## (112̄0) ordered Hf₀.₅Zr₀.₅N surface [P6̄m2, no. 187], 9.4-Å-thick slab
DFT (PBEsol) results
mean NN distance: 2.170 Å
geometric slab thickness excluding atomic radii: 7.854 Å
closest atom–atom distance: 2.068 Å

## TaSi2, (001) film, about 8 Å thick, with Ge for the outermost Si
MS2 results
DOS at the Fermi level: 0.627 states/eV per atom

## Al₂Ga₄N₃P₃ [P3m1, no. 156]
PET-OMat-S (machine-learned potential) results
Voigt–Reuss–Hill shear modulus: 59.41 GPa
Young's modulus (Voigt–Reuss–Hill average): 150.2 GPa
stiffness matrix element C11: 184.1 GPa
stiffness matrix element C12: 59.78 GPa
stiffness matrix element C13: 60.93 GPa
stiffness matrix element C33: 229.0 GPa

## ordered Hf₀.₂₅Zr₀.₇₅S₂ [P3̄m1, no. 164], 2D sheet, 1 monolayer
optB88-vdW results
calculated minimum vertical band gap: 1.055 eV

## (112̄0) PtSeTe surface [P3m1, no. 156], 5.9-Å-thick slab
DFT-LDA results
WF: 5.35 eV

## tetragonal γ-lithium aluminate, Co incorporated on the Al sublattice (Co_{Al}), 1/8 substitution
HSE06 hybrid DFT results
calculated energy of the lowest unoccupied state relative to the highest occupied state: 3.602 eV
net magnetic moment of the simulation cell (spin only): 4 Bohr magnetons
maximum spin magnetic moment on a single atom: 2.930 Bohr magnetons

## Ge3Si [P63mc], (10-10) surface, 3.4 Å film, hydrogen-capped
DFT (PBEsol) results
IP: 4.85 eV

## Mo4TeSeS6, sheet
DFT (PBEsol) results
mean NN distance: 2.425 Å
distance between the outermost atomic planes: 3.667 Å
lattice parameter a: 6.377 Å
unit-cell parameter b: 11.05 Å
average distance from Se to its 3 nearest neighbors: 2.522 Å
average distance from Te to its 3 nearest neighbors: 2.697 Å

## CaSiGe [R3m]
DFT (PBEsol) results
near-Fermi-level density of states (DOS, window half-width ≈ 0.4 eV): 0.255 states/eV per atom

## indium monotelluride (InTe) [I4/mcm, no. 140], (101)-oriented surface, 10.8-Å-thick slab
DFT (PBE) results
WF: 4.18 eV

## ordered Mg₀.₇₅Zn₀.₂₅O [Pmm2, no. 25], N incorporated on the O sublattice (N_{O}) (site 4 of 4), 1/16 substitution
SCAN results
remark: doubtful: it includes the strain energy of another functional's geometry
substitutional energy: 5.48 eV

## titanium monosilicide (TiSi) [Cmmm, no. 65], (100)-oriented surface, 9.1-Å-thick slab
LDA (VWN) results
calculated energy gap: 0.00 eV
observed: bulk TiSi (Pnma): band gap = 0 eV (metallic, no gap)

## (110) Ru₃NbTa₂ surface [P4/mmm, no. 123], 6.5-Å-thick slab
DFT (PBE) results
specific surface energy: 2.29 J/m^2

## Zn6S4SeTe [P3m1], Sb substituting for Zn (site 3 of 6), 1 in 18
DFT (PBEsol) results
remark: doubtful: the moment doesn't fit the electron count, so bands are partly filled on this k-mesh
net magnetic moment of the simulation cell (spin only): 0.625 Bohr magnetons
maximum spin magnetic moment on a single atom: 0.142 Bohr magnetons

## GaAl2Sb3 [P3m1], (11-20) surface, 6.6 Å film
DFT (PBEsol) results
remark: doubtful: the gap is so narrow that the bands may be crossed or inverted
calculated energy gap: 0.07 eV

## (112̄0) beta-potassium bismuth sulfide surface, 12.3-Å-thick slab
r2SCAN meta-GGA results
specific surface energy: 0.35 J/m^2

## (112̄0) ordered Cd₀.₄Hg₀.₂Zn₀.₄S surface [R3m, no. 160], 6.0-Å-thick slab
DFT (PBEsol) results
calculated minimum vertical band gap: 1.889 eV

## GST124 (GeSb₂Te₄) [R3m, no. 160], 2D sheet, 2-layer
rVV10 results
calculated energy gap: 0.00 eV

## tetragonal tin monoxide, 2D sheet, 1 monolayer
r2SCAN meta-GGA results
remark: doubtful: it includes the strain energy of another functional's geometry
E_form: -1.31 eV atom⁻¹

## 2H-copper aluminum oxide, neutral Al monovacancy (V_{Al}), biaxial ε_∥ = -2.4% on (0001), 32 atoms/cell
DFT (PBE) results
net magnetic moment of the simulation cell (spin only): 3 Bohr magnetons
maximum spin magnetic moment on a single atom: 0.244 Bohr magnetons

## SnCuO₂ [P4mm, no. 99]
PBEsol+D3 results
calculated energy gap: 0.00 eV

## FeLiSTe [P3m1, no. 156]
DFT (PBEsol) results
near-Fermi-level density of states (DOS, window half-width ≈ 0.4 eV): 0.659 states/eV per atom

## (110) B1 lead sulfide surface, 18.8-Å-thick slab
DFT (PBEsol) results
electron affinity: 4.22 eV
observed: PbS (Fm-3m): electron affinity = 4.6 eV (300 K)

## ordered Sn₀.₅Ge₀.₂₅Si₀.₂₅ [R3m, no. 160], In incorporated on the Ge sublattice (In_{Ge}), doped with 25% indium
WC results
near-Fermi-level density of states (DOS, window half-width ≈ 0.4 eV): 0.195 states/eV per atom